Task: estimate the r2SCAN result for a disordered solid solution of Rh0.267Ni0.733Al (Pm-3m, No. 221).
Answer: ΔE_mix 26.2 meV/atom, interaction parameter of mixing Ω_mix 0.268 eV per shared site, theoretical density 6.63 g cm⁻³ and excess volume relative to Vegard's law 0.7 %

Task: estimate the r2SCAN result for a disordered solid solution of Ba0.375Sr0.625Gd2O4 (Pnma, No. 62).
Answer: ΔE_mix 4.5 meV/atom, interaction parameter of mixing Ω_mix 0.133 eV per shared site, net spin magnetization 0.00 μB/atom, theoretical density 7.40 g cm⁻³ and excess volume relative to Vegard's law 0.2 %

Q: What does r2SCAN give for a random alloy of Ga1.5Co0.5O3 (C2/m)?
A: The ΔE_mix is 24.1 meV/atom, the interaction parameter of mixing Ω_mix is 0.322 eV per shared site, the theoretical density is 5.86 g cm⁻³ and the excess volume relative to Vegard's law is 0.4 %.

Q: What does r2SCAN give for a random alloy of Y5.333Sc0.667WO12 (R-3)?
A: The ΔE_mix is 4.9 meV/atom, the interaction parameter of mixing Ω_mix is 0.157 eV per shared site, the theoretical density is 5.79 g cm⁻³ and the excess volume relative to Vegard's law is 0.3 %.

Task: estimate the r2SCAN result for a disordered solid solution of Mn0.75Fe0.25B4 (Pnnm, No. 58).
Answer: ΔE_mix 2.4 meV/atom, interaction parameter of mixing Ω_mix 0.063 eV per shared site, net spin magnetization 0.00 μB/atom, theoretical density 4.55 g cm⁻³ and excess volume relative to Vegard's law 0.0 %

Task: estimate the r2SCAN result for a disordered solid solution of Zr2NiPAs (P63/mmc, No. 194).
Answer: ΔE_mix 3.5 meV/atom, interaction parameter of mixing Ω_mix 0.035 eV per shared site, theoretical density 6.87 g cm⁻³ and excess volume relative to Vegard's law 0.0 %

Q: What does r2SCAN give for a disordered solid solution of Zr2Se0.75S0.25 (Pnnm, No. 58)?
A: The ΔE_mix is 5.9 meV/atom, the interaction parameter of mixing Ω_mix is 0.095 eV per shared site, the theoretical density is 6.96 g cm⁻³ and the excess volume relative to Vegard's law is 0.0 %.

Q: What does r2SCAN give for a random alloy of Sr0.25Ba0.75WO4 (I41/a)?
A: The ΔE_mix is 5.0 meV/atom, the interaction parameter of mixing Ω_mix is 0.161 eV per shared site, the theoretical density is 6.34 g cm⁻³ and the excess volume relative to Vegard's law is 0.1 %.

Task: estimate the r2SCAN result for a disordered solid solution of Ba2Ta3.5Nb11.5O32 (R-3, No. 148).
Answer: ΔE_mix -2.2 meV/atom, interaction parameter of mixing Ω_mix -0.041 eV per shared site, net spin magnetization 0.02 μB/atom, theoretical density 6.58 g cm⁻³ and excess volume relative to Vegard's law 0.4 %

Q: What does r2SCAN give for a disordered solid solution of Pt0.5Pd0.5Si (Pnma, No. 62)?
A: The ΔE_mix is -10.6 meV/atom, the interaction parameter of mixing Ω_mix is -0.084 eV per shared site, the theoretical density is 9.95 g cm⁻³ and the excess volume relative to Vegard's law is 0.0 %.

Task: estimate the r2SCAN result for a random alloy of TiHfCu (I4/mmm).
Answer: ΔE_mix 24.6 meV/atom, interaction parameter of mixing Ω_mix 0.147 eV per shared site, theoretical density 9.49 g cm⁻³ and excess volume relative to Vegard's law 0.6 %

Q: What does r2SCAN give for a disordered solid solution of Lu0.5In1.5O3 (Ia-3, No. 206)?
A: The ΔE_mix is 18.6 meV/atom, the interaction parameter of mixing Ω_mix is 0.248 eV per shared site, the theoretical density is 7.67 g cm⁻³ and the excess volume relative to Vegard's law is 0.3 %.

Task: estimate the r2SCAN+rVV10 result for a disordered solid solution of Au0.722Bi1.278Se3 (R-3m, No. 166) (remark: The cell didn't keep the structure that is given, since its atoms moved up to 1.1 Å from their sites, so its values are those of a distorted form; Its Au was calculated without spin, though such an ion may have a moment. In our three tests the state with spin was the lower, so these values may be a wrong state's).
Answer: ΔE_mix 46.1 meV/atom, interaction parameter of mixing Ω_mix 0.500 eV per shared site, theoretical density 7.93 g cm⁻³ and excess volume relative to Vegard's law 5.3 %

Task: estimate the r2SCAN+rVV10 result for a disordered solid solution of Sn0.511Ge0.489Te (Fm-3m, No. 225) (remark: The cell didn't keep the structure that is given, since the atoms of one kind of site moved 0.14 Å together, so its values are those of a distorted form).
Answer: ΔE_mix 5.1 meV/atom, interaction parameter of mixing Ω_mix 0.041 eV per shared site, theoretical density 6.23 g cm⁻³ and excess volume relative to Vegard's law 3.1 %

Task: estimate the r2SCAN+rVV10 result for a disordered solid solution of PtSe1.52Te0.48 (P-3m1, No. 164).
Answer: ΔE_mix 17.4 meV/atom, interaction parameter of mixing Ω_mix 0.143 eV per shared site, theoretical density 9.42 g cm⁻³ and excess volume relative to Vegard's law 0.3 %

Task: estimate the r2SCAN result for a disordered solid solution of Zr5Ge0.75Pt2.25 (P63/mcm, No. 193).
Answer: ΔE_mix 29.4 meV/atom, interaction parameter of mixing Ω_mix 0.419 eV per shared site, net spin magnetization 0.00 μB/atom, theoretical density 9.89 g cm⁻³ and excess volume relative to Vegard's law 0.2 %